Relaxed structures from a DFT study of interstitial C near the interface of SiO2 on 4H-SiC(1-100)

They can include metastable forms and reference structures, such as a clean host or a free molecule. Learned potentials proposed many of the starting structures, and made any amorphous part.

A periodic cell (C81H4O69Si112), relaxed in r2SCAN:
266
Lattice="12.3112 0 0 0 10.0772 0 -0.1149 0.7693 25.09" pbc="T T T"
Si 7.617 5.15 0.227
Si 4.517 5.279 0.202
C 7.715 7.06 0.229
C 1.471 7.177 0.231
C 4.572 7.187 0.205
H 3.019 10.022 0.173
Si 10.723 5.15 0.324
Si 1.468 5.289 0.311
C 10.7 7.044 0.312
Si 6.081 2.681 1.137
Si 3.017 2.78 1.125
C 9.15 4.544 1.149
C 6.06 4.568 1.073
Si 3.027 7.762 1.147
Si 6.136 7.768 1.087
Si 12.251 7.762 1.148
Si 9.178 2.699 1.232
Si 12.282 2.653 1.151
C 12.277 4.541 1.156
C 3.018 4.673 1.193
Si 9.191 7.759 1.189
C 3.027 9.63 1.2
C 12.222 9.64 1.186
C 6.154 9.65 1.164
C 9.181 9.654 1.179
Si 1.483 0.197 2.039
Si 4.58 0.201 2.023
C 1.514 2.09 2.028
C 4.538 2.098 2.01
Si 7.654 0.189 2.089
Si 10.713 0.186 2.094
C 7.623 2.085 2.067
C 10.736 2.081 2.073
Si 6.099 5.215 2.89
Si 9.177 5.215 2.925
Si 12.268 5.204 2.938
C 3.035 7.138 2.928
C 6.134 7.114 2.875
C 9.198 7.111 2.943
C 12.265 7.105 2.919
Si 3.032 5.251 2.954
Si 1.502 2.709 3.814
Si 4.561 2.71 3.801
Si 7.643 2.707 3.829
Si 10.736 2.705 3.835
C 1.496 4.599 3.838
C 4.573 4.6 3.812
C 7.639 4.595 3.807
C 10.722 4.593 3.82
Si 1.494 7.749 3.818
Si 7.656 7.738 3.815
Si 10.738 7.735 3.83
Si 4.589 7.753 3.792
C 1.489 9.637 3.818
C 4.585 9.641 3.806
C 7.66 9.626 3.846
C 10.729 9.623 3.851
Si 3.038 0.186 4.697
Si 6.116 0.189 4.707
Si 9.197 0.184 4.732
Si 12.272 0.187 4.721
C 3.033 2.083 4.7
C 6.104 2.083 4.692
C 9.193 2.082 4.717
C 12.275 2.084 4.712
Si 1.498 5.229 5.614
Si 4.582 5.229 5.587
Si 7.656 5.228 5.589
Si 10.735 5.228 5.598
C 1.502 7.124 5.603
C 4.591 7.126 5.577
C 7.666 7.121 5.591
C 10.743 7.119 5.605
Si 3.037 2.709 6.472
Si 6.119 2.708 6.46
Si 9.205 2.709 6.492
Si 12.273 2.711 6.486
C 3.046 4.599 6.495
C 6.117 4.595 6.467
C 9.202 4.598 6.484
C 12.265 4.599 6.5
Si 3.052 7.746 6.48
Si 6.131 7.749 6.472
Si 9.206 7.747 6.489
Si 12.276 7.747 6.501
C 3.042 9.634 6.477
C 6.128 9.636 6.479
C 9.21 9.636 6.503
C 12.278 9.634 6.496
C 4.584 2.082 7.33
C 1.494 2.084 7.362
C 7.66 2.085 7.355
C 10.747 2.092 7.397
Si 1.505 10.267 7.374
Si 4.586 10.264 7.353
Si 7.669 10.268 7.37
Si 10.75 10.271 7.395
Si 6.124 5.229 8.236
C 6.147 7.122 8.242
Si 3.055 5.228 8.283
Si 9.211 5.233 8.265
Si 12.265 5.231 8.283
C -0.034 7.124 8.286
C 3.063 7.122 8.268
C 9.216 7.127 8.267
Si 1.491 2.703 9.132
Si 4.595 2.71 9.084
Si 7.665 2.714 9.124
C 7.658 4.601 9.101
Si 4.626 7.738 9.139
Si 7.679 7.754 9.148
C 4.6 9.622 9.121
C 7.683 9.64 9.143
Si 10.755 2.719 9.187
C 1.494 4.594 9.153
C 4.612 4.599 9.169
C 10.732 4.611 9.212
Si 1.518 7.748 9.153
Si 10.738 7.755 9.182
C 1.508 9.635 9.153
C 10.764 9.644 9.174
C 3.057 2.054 9.922
C 6.112 2.078 9.965
C 9.199 2.086 10.02
Si 3.066 10.233 10.01
Si 6.133 10.27 9.995
Si 9.223 10.28 10.041
C -0.01 2.104 10.111
Si -0.012 10.277 10.083
Si 7.656 5.242 10.849
Si 1.496 5.241 10.92
C 1.53 7.132 10.932
C 4.676 7.12 10.925
C 7.691 7.14 10.932
Si 4.659 5.227 10.984
Si 10.731 5.265 11.019
C 10.727 7.158 10.989
Si 3.049 2.706 11.622
Si 6.075 2.686 11.722
C 3.047 4.593 11.748
Si 9.22 2.694 11.791
C 9.135 4.57 11.774
Si 3.123 7.705 11.771
Si -0.016 7.77 11.811
Si 6.185 7.807 11.828
C 3.088 9.576 11.795
C 6.149 9.681 11.761
C 9.236 9.701 11.829
Si -0.004 2.763 11.931
C 6.219 4.56 11.87
C -0.032 4.657 11.929
Si 9.191 7.824 11.862
C 0.005 9.633 11.879
C 4.527 2.096 12.607
C 7.616 2.124 12.63
C 1.624 2.061 12.66
C 10.744 2.094 12.713
Si 1.59 10.234 12.698
Si 4.606 10.282 12.657
Si 7.664 10.336 12.664
Si 10.784 10.299 12.771
O 8.72 4.944 13.15
O 3.303 6.931 13.222
O -0.06 7.11 13.314
Si 7.179 4.452 13.538
Si 3.012 5.341 13.453
O 6.4 7.494 13.457
O 8.996 7.564 13.492
Si 0.101 5.512 13.614
H 10.671 2.477 13.74
O 7.325 2.835 13.889
O 2.134 2.538 13.961
Si 3.779 2.784 14.147
H 4.646 9.818 14.059
O 1.584 5.262 14.195
O 7.63 9.725 14.176
O 1.787 9.762 14.24
O 4.026 4.413 14.333
Si 7.681 8.095 14.316
O 10.891 9.82 14.33
O 11.414 5.071 14.801
O 6.722 5.121 14.903
O 4.21 2.09 15.517
O 2.916 7.761 15.683
Si 1.86 9.004 15.665
O 7.707 7.828 15.907
Si 11.289 9.421 15.85
O 0.333 8.524 15.95
Si 11.396 4.731 16.385
Si 6.214 5.139 16.436
O 5.154 6.369 16.517
O 10.062 8.67 16.54
O 11.038 3.158 16.55
O 11.611 0.66 16.713
Si 4.062 7.503 16.817
O 2.38 10.048 16.809
Si 4.284 2.822 16.96
O 5.603 3.738 16.976
O 0.543 4.968 17.1
O 10.218 5.58 17.076
O 4.731 8.979 17.123
O 3.084 3.887 17.183
Si 8.589 8.449 17.158
O 7.525 5.272 17.334
Si 11.797 2.047 17.452
O 1.039 2.459 17.629
O 7.94 9.839 17.738
Si 1.61 3.964 17.826
Si 3.701 10.095 17.769
O 4.269 1.53 17.96
Si 8.908 5.684 18.025
O 3.218 7.077 18.14
O 8.719 7.286 18.308
O 11.218 2.058 18.948
O 3.338 9.493 19.242
Si 8.145 10.521 19.242
O 9.113 4.654 19.267
O 8.137 2.101 19.439
O 1.795 4.369 19.379
Si 3.107 7.903 19.524
O 9.635 9.912 19.549
O 1.658 7.689 20.146
O 6.555 8.605 20.217
Si 8.759 3.4 20.259
O 4.263 7.295 20.474
O 11.387 8.042 20.493
Si 11.393 2.099 20.553
C 6.891 9.831 20.567
Si 10.532 9.4 20.782
Si 1.224 4.319 20.89
O 10.053 2.839 21.059
O 0.341 2.974 21.053
O 0.324 5.666 21.111
Si 0.406 7.291 21.066
O 11.522 10.655 21.115
Si 5.661 7.556 21.198
O 6.549 6.235 21.339
O 7.908 4.092 21.472
O 2.482 4.186 21.936
O 9.427 9.104 21.929
Si 7.729 5.525 22.204
O 9.022 6.538 22.232
O 0.624 7.863 22.55
O 5.394 8.145 22.643
Si 9.199 7.96 23.029
O 2.909 8.957 23.119
Si 2.757 4.518 23.494
Si 1.378 8.773 23.631
Si 4.427 8.896 23.669
O 0.737 10.284 23.676
O 4.975 10.436 23.731
O 4.103 5.431 23.772
O 7.365 5.364 23.781
O 7.641 0.909 23.871
O 10.48 0.873 23.89
O 1.46 5.417 23.904
O 7.861 8.254 23.926
H 10.63 5.49 24.002
O 10.523 8.122 23.972
Si 6.16 1.097 24.547
Si 11.969 1.038 24.559
Si 9.06 1.216 24.604
O 2.861 3.265 24.565
O 5.927 2.707 24.749
O -0.099 2.656 24.76
O 9.081 2.837 24.818

A periodic cell (C81H4O69Si112, charge +1, net moment 1 μB), relaxed in r2SCAN:
266
Lattice="12.3112 0 0 0 10.0772 0 -0.1149 0.7693 25.09" pbc="T T T"
Si 7.618 5.15 0.246
Si 4.516 5.281 0.207
C 7.711 7.061 0.228
C 1.472 7.181 0.232
C 4.573 7.193 0.207
H 3.015 10.03 0.173
Si 10.722 5.153 0.324
Si 1.467 5.291 0.312
C 10.699 7.049 0.303
Si 6.08 2.684 1.144
Si 3.018 2.783 1.129
C 9.152 4.547 1.15
C 6.058 4.572 1.075
Si 6.137 7.771 1.097
Si 12.25 7.766 1.149
Si 9.178 2.701 1.234
Si 12.281 2.656 1.15
C 12.276 4.545 1.152
C 3.018 4.676 1.19
Si 3.023 7.766 1.157
Si 9.19 7.763 1.188
C 3.026 9.634 1.199
C 12.219 9.643 1.183
C 6.153 9.653 1.165
C 9.178 9.658 1.175
Si 1.482 0.201 2.041
Si 4.577 0.206 2.029
C 1.513 2.094 2.025
C 4.538 2.101 2.01
Si 7.654 0.193 2.095
Si 10.712 0.19 2.096
C 7.623 2.089 2.067
C 10.735 2.084 2.07
Si 6.097 5.218 2.897
Si 9.177 5.218 2.93
Si 12.266 5.207 2.939
C 3.034 7.141 2.929
C 6.132 7.117 2.876
C 9.196 7.114 2.938
C 12.262 7.108 2.915
Si 3.031 5.253 2.956
Si 1.501 2.712 3.816
Si 4.56 2.713 3.805
Si 7.643 2.71 3.833
Si 10.734 2.708 3.837
C 1.495 4.602 3.836
C 4.571 4.603 3.813
C 7.638 4.598 3.807
C 10.722 4.595 3.819
Si 7.656 7.741 3.818
Si 10.736 7.739 3.831
Si 1.491 7.752 3.82
Si 4.587 7.757 3.797
C 1.487 9.64 3.817
C 4.583 9.644 3.806
C 7.659 9.628 3.847
C 10.727 9.626 3.85
Si 3.035 0.189 4.699
Si 6.115 0.192 4.71
Si 9.196 0.187 4.735
Si 12.271 0.19 4.723
C 3.031 2.085 4.699
C 6.103 2.085 4.692
C 9.192 2.084 4.716
C 12.273 2.087 4.71
Si 1.496 5.232 5.615
Si 4.581 5.232 5.591
Si 7.655 5.231 5.592
Si 10.733 5.231 5.6
C 1.5 7.126 5.601
C 4.59 7.128 5.577
C 7.665 7.123 5.59
C 10.741 7.122 5.603
Si 3.035 2.711 6.474
Si 6.118 2.71 6.463
Si 9.204 2.712 6.494
Si 12.271 2.713 6.487
C 3.044 4.602 6.495
C 6.115 4.598 6.467
C 9.201 4.601 6.484
C 12.264 4.602 6.499
Si 3.05 7.748 6.481
Si 9.205 7.75 6.49
Si 12.274 7.749 6.501
Si 6.129 7.751 6.474
C 3.041 9.636 6.477
C 6.126 9.638 6.479
C 9.209 9.638 6.503
C 12.276 9.636 6.495
C 4.582 2.084 7.33
C 1.492 2.086 7.362
C 7.658 2.087 7.355
C 10.746 2.095 7.397
Si 1.503 10.269 7.375
Si 4.584 10.266 7.354
Si 7.667 10.27 7.371
Si 10.748 10.273 7.395
Si 6.123 5.231 8.237
C 6.145 7.123 8.242
Si 3.053 5.229 8.284
Si 9.21 5.235 8.266
Si 12.264 5.233 8.284
C -0.035 7.125 8.285
C 3.061 7.124 8.267
C 9.214 7.128 8.267
Si 1.489 2.705 9.133
Si 4.593 2.712 9.085
Si 7.663 2.715 9.124
C 7.657 4.603 9.101
Si 4.623 7.739 9.138
Si 7.677 7.756 9.147
C 4.598 9.623 9.121
C 7.681 9.641 9.143
Si 10.753 2.721 9.188
C 1.492 4.595 9.153
C 4.61 4.601 9.17
C 10.731 4.612 9.213
Si 1.516 7.75 9.153
Si 10.736 7.756 9.181
C 1.506 9.636 9.154
C 10.762 9.645 9.174
C 3.055 2.054 9.922
C 6.11 2.079 9.966
C 9.197 2.087 10.021
Si 3.064 10.235 10.01
Si 6.131 10.272 9.994
Si 9.22 10.283 10.04
C -0.012 2.106 10.113
Si -0.013 10.279 10.081
Si 7.655 5.243 10.848
Si 1.494 5.242 10.921
C 1.528 7.133 10.933
C 4.672 7.121 10.924
C 7.689 7.142 10.932
Si 4.657 5.228 10.983
Si 10.729 5.266 11.019
C 10.726 7.159 10.989
Si 3.047 2.707 11.621
Si 6.073 2.686 11.721
C 3.046 4.593 11.75
Si 9.218 2.696 11.791
C 9.134 4.572 11.775
Si 3.121 7.705 11.772
Si -0.017 7.771 11.811
Si 6.181 7.808 11.822
C 3.086 9.576 11.797
C 6.147 9.682 11.762
C 9.233 9.701 11.829
Si -0.006 2.764 11.931
C 6.217 4.561 11.871
C -0.034 4.658 11.931
Si 9.191 7.825 11.857
C 0.003 9.634 11.88
C 4.525 2.097 12.608
C 7.614 2.126 12.632
C 1.622 2.063 12.66
C 10.742 2.095 12.714
Si 1.588 10.238 12.694
Si 4.604 10.282 12.656
Si 7.662 10.339 12.661
Si 10.781 10.3 12.764
O 8.719 4.944 13.152
O 3.301 6.93 13.223
O -0.062 7.113 13.317
Si 7.179 4.451 13.532
Si 3.01 5.34 13.453
O 6.394 7.492 13.456
O 8.996 7.564 13.491
Si 0.101 5.514 13.613
H 10.668 2.477 13.741
O 7.324 2.837 13.892
O 2.131 2.537 13.964
Si 3.776 2.783 14.144
H 4.644 9.819 14.06
O 1.583 5.263 14.2
O 7.628 9.726 14.178
O 1.78 9.775 14.244
O 4.022 4.411 14.342
Si 7.676 8.096 14.298
O 10.883 9.814 14.328
O 11.416 5.078 14.811
O 6.725 5.122 14.903
O 4.205 2.084 15.518
O 2.924 7.77 15.672
Si 1.862 9.009 15.657
Si 11.3 9.43 15.838
O 7.707 7.832 15.899
O 0.337 8.528 15.959
Si 11.404 4.747 16.39
Si 6.212 5.128 16.427
O 5.157 6.362 16.531
O 11.03 3.179 16.585
O 10.074 8.689 16.559
O 11.612 0.676 16.699
Si 4.062 7.499 16.803
O 2.383 10.04 16.819
Si 4.287 2.815 16.956
O 5.61 3.728 16.982
O 0.549 4.977 17.111
O 10.227 5.604 17.089
Si 8.6 8.432 17.129
O 4.742 8.968 17.136
O 3.089 3.88 17.192
O 7.523 5.269 17.335
Si 11.801 2.053 17.453
O 1.035 2.468 17.662
O 7.948 9.848 17.731
Si 1.618 3.974 17.833
Si 3.706 10.09 17.764
O 4.285 1.521 17.963
Si 8.905 5.686 18.013
O 3.201 7.075 18.122
O 8.695 7.295 18.309
O 11.202 2.017 18.95
O 3.362 9.481 19.25
Si 8.278 10.561 19.154
O 9.107 4.646 19.259
O 1.813 4.386 19.385
O 8.138 2.076 19.464
Si 3.079 7.896 19.499
O 9.673 9.879 19.543
O 1.646 7.688 20.145
O 6.528 8.579 20.238
Si 8.784 3.414 20.269
O 4.245 7.257 20.447
C 7.036 9.675 20.394
O 11.382 8.021 20.525
Si 11.413 2.09 20.551
Si 10.553 9.382 20.815
Si 1.242 4.315 20.892
O 0.359 2.963 21.035
O 10.066 2.831 21.054
O 0.328 5.652 21.123
Si 0.412 7.273 21.087
O 11.518 10.648 21.133
Si 5.574 7.442 21.264
O 6.542 6.201 21.351
O 7.913 4.078 21.476
O 2.495 4.184 21.939
O 9.381 9.095 21.904
Si 7.744 5.503 22.23
O 9.011 6.538 22.21
O 0.636 7.86 22.558
O 5.38 8.181 22.626
Si 9.188 7.953 23.031
O 2.909 8.971 23.118
Si 2.762 4.522 23.501
Si 1.377 8.78 23.644
Si 4.413 8.914 23.697
O 0.729 10.285 23.669
O 5 10.44 23.707
O 4.108 5.447 23.763
O 7.372 5.357 23.791
O 7.64 0.908 23.855
O 10.476 0.875 23.882
O 1.464 5.423 23.9
O 7.84 8.237 23.909
H 10.622 5.498 23.998
O 10.513 8.128 23.956
Si 11.966 1.042 24.561
Si 6.166 1.104 24.562
Si 9.059 1.22 24.606
O 2.872 3.269 24.564
O 5.933 2.712 24.749
O -0.102 2.66 24.754
O 9.072 2.841 24.815

A periodic cell (C81H4O69Si112, charge +2), relaxed in r2SCAN:
266
Lattice="12.3112 0 0 0 10.0772 0 -0.1149 0.7693 25.09" pbc="T T T"
C 7.691 7.077 0.235
C 10.671 7.062 0.232
C 1.476 7.21 0.199
C 4.576 7.241 0.229
H 3.027 10.047 0.15
Si 7.647 5.162 0.253
Si 10.718 5.169 0.29
Si 1.46 5.331 0.285
Si 4.549 5.379 0.266
C 6.062 4.584 1.043
Si 6.097 2.687 1.125
Si 12.293 2.679 1.126
Si 3.054 2.817 1.098
C 12.283 4.57 1.118
C 3.038 4.711 1.126
Si 6.151 7.796 1.125
Si 12.236 7.791 1.095
Si 9.197 2.719 1.226
C 9.168 4.565 1.152
Si 3.011 7.802 1.155
Si 9.193 7.78 1.168
C 3.038 9.662 1.18
C 6.168 9.673 1.15
C 9.191 9.676 1.16
C 12.231 9.668 1.159
Si 1.492 0.224 2.023
Si 4.589 0.224 2.019
C 1.54 2.123 1.98
C 4.552 2.122 1.988
Si 7.671 0.211 2.087
Si 10.726 0.207 2.085
C 7.637 2.108 2.051
C 10.756 2.102 2.055
Si 6.107 5.237 2.903
Si 9.194 5.236 2.927
Si 12.271 5.228 2.915
Si 3.045 5.28 2.939
C 6.138 7.132 2.883
C 9.204 7.131 2.921
C 12.261 7.128 2.871
C 3.038 7.162 2.914
Si 1.519 2.728 3.794
Si 4.572 2.725 3.796
Si 7.657 2.722 3.825
Si 10.752 2.722 3.827
C 1.509 4.618 3.8
C 4.578 4.617 3.792
C 7.649 4.611 3.793
C 10.738 4.61 3.806
Si 1.49 7.77 3.801
Si 4.592 7.774 3.797
Si 7.67 7.756 3.817
Si 10.745 7.754 3.816
C 7.672 9.643 3.836
C 10.741 9.641 3.835
C 1.498 9.659 3.796
C 4.595 9.661 3.792
Si 3.046 0.202 4.691
Si 6.127 0.203 4.705
Si 9.212 0.199 4.729
Si 12.284 0.203 4.714
C -0.017 2.1 4.692
C 3.044 2.099 4.683
C 6.115 2.098 4.679
C 9.208 2.097 4.702
Si 1.511 5.242 5.599
Si 4.591 5.242 5.585
Si 7.668 5.241 5.589
Si 10.75 5.24 5.592
C 1.509 7.137 5.579
C 4.599 7.138 5.567
C 7.679 7.132 5.583
C 10.757 7.131 5.586
Si -0.021 2.719 6.479
Si 3.048 2.717 6.469
Si 6.13 2.716 6.459
Si 9.22 2.718 6.488
C -0.028 4.608 6.484
C 3.056 4.608 6.48
C 6.127 4.604 6.456
C 9.216 4.607 6.472
Si -0.023 7.756 6.493
Si 3.059 7.755 6.474
Si 6.142 7.758 6.47
Si 9.222 7.756 6.484
C -0.018 9.644 6.485
C 3.053 9.643 6.465
C 6.139 9.645 6.471
C 9.226 9.645 6.494
C 4.594 2.088 7.323
C 7.673 2.091 7.345
C 1.509 2.089 7.356
C 10.764 2.099 7.386
Si 1.519 10.272 7.374
Si 4.596 10.269 7.352
Si 7.683 10.274 7.365
Si 10.767 10.277 7.392
Si 6.137 5.232 8.234
C 6.159 7.124 8.234
Si -0.028 5.233 8.278
Si 3.068 5.23 8.278
Si 9.226 5.236 8.261
C -0.016 7.126 8.275
C 3.074 7.124 8.256
C 9.233 7.13 8.257
Si 1.509 2.702 9.136
Si 4.606 2.709 9.086
Si 7.679 2.714 9.121
C 1.511 4.592 9.148
C 7.672 4.601 9.094
Si 4.636 7.736 9.135
Si 7.695 7.754 9.139
C 4.612 9.62 9.118
C 7.699 9.64 9.133
Si 10.774 2.719 9.184
C 4.624 4.598 9.164
C 10.749 4.61 9.203
Si 1.534 7.746 9.152
Si 10.756 7.755 9.175
C 1.526 9.633 9.152
C 10.785 9.644 9.171
C 3.071 2.049 9.931
C 6.125 2.075 9.963
C 9.216 2.084 10.012
Si 3.08 10.228 10.02
Si 6.148 10.268 9.989
Si 9.24 10.279 10.033
C 0.008 2.099 10.113
Si 0.013 10.273 10.089
Si 7.672 5.236 10.847
Si 1.517 5.232 10.921
C 1.549 7.123 10.933
C 4.686 7.109 10.921
C 7.707 7.135 10.921
Si 4.673 5.216 10.986
Si 10.749 5.257 11.014
C 10.748 7.151 10.981
Si 3.065 2.689 11.64
Si 6.09 2.676 11.723
Si 9.237 2.688 11.785
C 3.065 4.579 11.759
C 9.151 4.564 11.773
Si 3.14 7.691 11.783
Si 0.003 7.76 11.811
Si 6.198 7.796 11.809
Si 9.211 7.816 11.845
C 3.108 9.562 11.811
C 6.169 9.67 11.753
C 9.256 9.692 11.819
Si 0.017 2.748 11.937
C -0.012 4.644 11.923
C 6.235 4.551 11.873
C 0.035 9.622 11.893
C 4.547 2.082 12.625
C 7.635 2.112 12.622
Si 7.684 10.328 12.649
C 1.642 2.035 12.69
C 10.759 2.083 12.709
Si 1.622 10.204 12.745
Si 4.632 10.267 12.662
Si 10.804 10.29 12.756
O 8.736 4.932 13.152
O 3.316 6.92 13.243
O -0.047 7.097 13.315
O 6.407 7.468 13.441
Si 7.198 4.43 13.536
Si 3.031 5.323 13.467
O 9.013 7.551 13.478
Si 0.12 5.497 13.599
H 10.681 2.465 13.737
O 7.349 2.814 13.887
O 2.151 2.521 13.991
H 4.687 9.794 14.062
Si 3.798 2.756 14.173
O 1.596 5.246 14.2
O 7.646 9.711 14.166
Si 7.687 8.081 14.272
O 1.865 9.707 14.299
O 10.917 9.8 14.318
O 4.033 4.387 14.367
O 11.422 5.044 14.782
O 6.745 5.066 14.927
O 4.217 2.031 15.544
Si 1.905 8.94 15.729
O 2.922 7.658 15.836
Si 11.328 9.415 15.824
O 7.708 7.816 15.876
O 0.355 8.509 15.981
Si 11.425 4.742 16.363
Si 6.248 5.037 16.457
O 10.091 8.677 16.534
O 11.02 3.185 16.605
O 5.192 6.264 16.583
O 11.602 0.669 16.69
Si 4.105 7.384 16.93
O 2.411 9.931 16.944
Si 4.322 2.714 17.001
O 5.655 3.628 17.023
O 0.594 4.946 17.045
O 10.271 5.638 17.062
Si 8.614 8.426 17.077
O 4.781 8.862 17.232
O 3.133 3.79 17.25
Si 11.795 2.043 17.445
O 7.576 5.196 17.35
O 1.027 2.443 17.668
O 7.983 9.89 17.653
Si 1.633 3.942 17.802
Si 3.74 9.958 17.888
O 4.32 1.407 18.019
Si 8.948 5.709 17.984
O 3.384 6.913 18.322
O 8.685 7.312 18.273
O 11.179 1.983 18.941
Si 8.394 0.61 18.982
O 8.216 2.177 19.328
O 1.763 4.411 19.347
O 9.216 4.727 19.265
O 3.463 9.298 19.39
O 9.631 9.884 19.54
Si 3.02 7.733 19.659
O 1.442 7.724 19.954
Si 8.837 3.494 20.232
C 6.875 10.162 20.163
Si 11.394 2.075 20.54
O 11.245 8.001 20.621
Si 1.182 4.329 20.836
O 5.983 9.971 20.802
O 3.711 6.897 20.911
Si 10.465 9.396 20.856
O 10.058 2.835 21.046
O 0.34 2.958 21.009
Si 0.341 7.293 21.049
O 0.289 5.665 21.122
O 11.466 10.641 21.143
O 7.899 4.094 21.406
O 6.069 5.784 21.619
O 2.46 4.187 21.872
O 9.245 9.177 21.901
Si 4.762 6.574 22.077
O 8.654 6.656 22.063
Si 7.557 5.452 22.228
O 0.705 7.889 22.495
O 5.254 7.97 22.674
Si 9.001 7.989 22.976
O 2.929 9.053 23.144
Si 2.706 4.563 23.407
O 4.071 5.676 23.445
Si 1.39 8.817 23.612
O 0.727 10.312 23.636
O 5.107 10.405 23.633
Si 4.438 8.926 23.695
O 7.677 0.947 23.829
O 7.436 5.295 23.831
O 10.494 0.887 23.866
O 1.46 5.468 23.861
O 10.372 8.07 23.87
O 7.71 8.296 23.925
H 10.596 5.49 23.969
Si 6.208 1.108 24.543
Si 11.98 1.071 24.542
O 3.01 3.396 24.494
Si 9.087 1.245 24.597
O -0.072 2.688 24.724
O 5.941 2.714 24.727
O 9.105 2.864 24.805
